Simulation summary

We ran LDA on a NbIrIn(10-10) slab (space group P-62m) (film thickness 13.3 Å) and found that its work function φ is 4.44 eV. We ran AM05 on a La6RhCo2(11-20) slab (space group P-31m) (film thickness 3.5 Å) and found that its work function φ is 1.88 eV.